Simulation summary

compound  symmetry  functional  remark  result
Al$_2$PN  P4/mmm  optB88-vdW  -  density of states within about 0.4 eV of the Fermi energy 0.196 states/eV per atom
Mg$_4$Mn$_4$Si$_3$Ge  I4mm  DFT (PBEsol)  not the ground state  density of states within about 0.4 eV of the Fermi energy 0.547 states/eV per atom; spin polarization P close to the Fermi level -9.41 %; Voigt–Reuss–Hill shear modulus 54.71 GPa; Young's modulus (Voigt–Reuss–Hill average) 138.6 GPa; frequency of the highest optical mode at Γ in the computed cell 377.2 cm^-1; maximum local spin moment 1.802 Bohr magnetons
MnFe$_2$Hf$_3$Sb$_6$  P$\bar{3}$1m  DFT (PBEsol)  -  density of states within about 0.4 eV of the Fermi energy 0.648 states/eV per atom; Voigt–Reuss–Hill shear modulus 66.67 GPa; Young's modulus (Voigt–Reuss–Hill average) 170.1 GPa; frequency of the highest optical mode at Γ in the computed cell 269.0 cm^-1; alloy formation enthalpy from the P$\bar{3}$m1 parent compounds MnHfSb$_2$ and FeHfSb$_2$ 13.92 meV atom⁻¹; ν$_{VRH}$ 0.275
Sr$_2$Zn$_4$AlGaGe$_2$  Amm2  DFT (r2SCAN)  -  density of states within about 0.4 eV of the Fermi energy 0.223 states/eV per atom; frequency of the highest optical mode at Γ in the computed cell 319.9 cm^-1; alloy formation enthalpy from the I4mm parent compounds SrZn$_2$GaGe and SrZn$_2$AlGe 1.648 meV atom⁻¹